DFT results

interstitial C at the coincidence interface of tetragonal MoSi2(110) with Ti(0001), most favourable solute site, one atom per 0.71 nm² of interface, 4:9 surface-cell matching, twisted by 0.1°, Ti lattice strained 2.8% and 2.5% | r²SCAN (remark: an idealized interface, with no sites tried inside the Ti) | distance from the C solute to the nearest Ti atom: 2.00 Å | distance from the C solute to the nearest Mo atom: 2.21 Å | V_Vor(C solute): 9.9 Å³